Simulation summary

clean (100) surface of TiN, HfCl4 adsorbed on a full inhibitor layer of pyridine (bound by pyridine → C5H4N* + ½ H2; 4.5 per nm²), less one molecule per cell,, supercell area of 1.78 nm² / rev-vdW-DF2//r²SCAN+rVV10 (remark: not checked against measurements) / non-dissociative adsorption energy (negative if bound): -0.74 eV
a-SiO2 with a surface OH coverage of 4.1 per nm², tricarbonyl(trimethylenemethane)ruthenium adsorbed on a full inhibitor layer of trimethoxy(propyl)silane (bound by Si(nPr)(OMe)3 + H* → SiC5H13O2* + CH4O; 2.8 per nm²), less one molecule per cell,, supercell area of 1.45 nm² / rev-vdW-DF2//r²SCAN+rVV10 (remark: not checked against measurements; one patch of a glass that a learned potential made; the slab has a lower form) / non-dissociative adsorption energy (negative if bound): -0.77 eV
a-TiO2 with a surface OH coverage of 4.1 per nm², MoO2Cl2 adsorbed on a full inhibitor layer of aniline (bound by aniline + OH* → C6H6N* + H2O; 2.7 per nm²), supercell area of 1.46 nm² / r²SCAN+rVV10 (remark: not checked against measurements; one patch of a glass that a learned potential made) / non-dissociative adsorption energy (negative if bound): -1.46 eV
clean (110) surface of tungsten, tetrakis(dimethylamido)zirconium adsorbed, supercell area of 1.13 nm² / optB88-vdW//r²SCAN+rVV10 (remark: not checked against measurements) / non-dissociative adsorption energy (negative if bound): -3.51 eV
clean (0001) surface of ruthenium, trichloro(cyclopentadienyl)hafnium adsorbed on a full inhibitor layer of acetylacetone (enol) (bound by Hacac → C5H7O2* + ½ H2; 2.5 per nm²), less one molecule per cell,, supercell area of 1.57 nm² / optB88-vdW//r²SCAN+rVV10 (remark: not checked against measurements) / non-dissociative adsorption energy (negative if bound): -1.24 eV
clean (110) surface of molybdenum, MoO2Cl2 adsorbed on a full inhibitor layer of acetylacetone (enol) (bound by Hacac → C5H7O2* + ½ H2; 3.3 per nm²), supercell area of 1.54 nm² / r²SCAN+rVV10 (remark: not checked against measurements; the adsorbed precursor is ionized, so this holds only at about one per cell) / non-dissociative adsorption energy (negative if bound): -0.79 eV
Si(100)-p(2×2) (bare surface, buckled dimers), Si2H6 adsorbed, supercell area of 1.18 nm² / r²SCAN+rVV10 / non-dissociative adsorption energy (negative if bound): -0.63 eV
a-Al2O3 with a surface OH coverage of 7.2 per nm², MoCl5 adsorbed on a full inhibitor layer of CF3COOH (bound by CF3COOH + OH* → C2O2F3* + H2O; 3.6 per nm²), supercell area of 1.11 nm² / r²SCAN+rVV10 (remark: not checked against measurements; includes a rearrangement of the surface; one patch of a glass that a learned potential made; the slab has a lower form) / non-dissociative adsorption energy (negative if bound): -0.87 eV
a-HfO2 with a surface OH coverage of 6.7 per nm², MoCl5 adsorbed on a full inhibitor layer of aniline (bound by aniline + OH* → C6H6N* + H2O; 4.2 per nm²), less one molecule per cell,, supercell area of 1.19 nm² / rev-vdW-DF2//r²SCAN+rVV10 (remark: not checked against measurements; includes a rearrangement of the surface; one patch of a glass that a learned potential made) / non-dissociative adsorption energy (negative if bound): -1.16 eV
a-Si3N4 with an areal density of 4.3 per nm² for NH2 and 4.3 per nm² for NH, bis(2,4-dimethylpentadienyl)ruthenium adsorbed on a full inhibitor layer of acetylacetone (enol) (bound by Hacac + NH2* → C5H7O2* + NH3; 3.4 per nm²), supercell area of 1.16 nm² / optB88-vdW//r²SCAN+rVV10 (remark: not checked against measurements; one patch of a glass that a learned potential made; the slab has a lower form) / non-dissociative adsorption energy (negative if bound): -0.91 eV
a-Si2N2O with NH2, OH and NH surface densities of 1.7, 3.4 and 3.4 nm⁻², GeCl4 adsorbed, supercell area of 1.18 nm² / rev-vdW-DF2//r²SCAN+rVV10 (remark: not checked against measurements; includes a surface proton's move; one patch of a glass that a learned potential made; the slab has a lower form) / non-dissociative adsorption energy (negative if bound): -0.63 eV
bare TiSi2(001) in the C54 phase, HfCl4 adsorbed on a full inhibitor layer of aniline (bound by aniline → C6H6N* + H*; 4.5 per nm²), supercell area of 1.57 nm² / r²SCAN+rVV10 (remark: not checked against measurements; the slab has a lower form) / non-dissociative adsorption energy (negative if bound): -0.43 eV
bare Cu(111), HCOOH adsorbed, 0.88 nm² cell / r²SCAN+rVV10 / non-dissociative adsorption energy (negative if bound): -0.60 eV
bare Si0.5Ge0.5(100), with buckled dimers (p(2×2)), BCl3 adsorbed, 1.22 nm² cell / rev-vdW-DF2//r²SCAN+rVV10 (remark: not checked against measurements; one random arrangement of the alloy) / non-dissociative adsorption energy (negative if bound): -0.39 eV
H-passivated Ge(100)-2×1 with each dimer atom bonded to one H, BCl3 adsorbed, supercell area of 1.28 nm² / rev-vdW-DF2//r²SCAN+rVV10 (remark: not checked against measurements) / non-dissociative adsorption energy (negative if bound): -0.28 eV